gas-phase bond fission of WSCl3 yielding WCl3 + S by CCSD(T)//ωB97X-D3(BJ) (remark: not checked against measurements; some of this molecule's thresholds have a large triples correction) -> 0 K bond dissociation energy 4.95 eV
WO(C2H4)Cl3 adsorbed on W(110) by rev-vdW-DF2 (remark: a bond is so stretched that an adsorbate may be little more than its pieces; some starts fell apart, so it may be short-lived) -> nearest-neighbour distance from adsorbate W to surface W 2.52 angstrom, smallest bond length between C of the adsorbate and W of the surface 2.28 angstrom, smallest bond length between H of the adsorbate and W of the surface 2.05 angstrom, smallest bond length between Cl of the adsorbate and W of the surface 2.46 angstrom, smallest bond length between O of the adsorbate and W of the surface 2.07 angstrom, W–C bond length in the adsorbate 2.21 angstrom
gas-phase bond fission of WH2 yielding WH + H by CCSD(T)//ωB97X-D3(BJ) (remark: not checked against measurements) -> 0 K bond dissociation energy 2.82 eV
ZnInGaO4 [R3m], Hf on Ga's site by DD-RSH-CAM -> closest hafnium–oxygen distance, charge state +1 1.97 angstrom, Δr(Hf) from the lattice site, q = +1 0.01 angstrom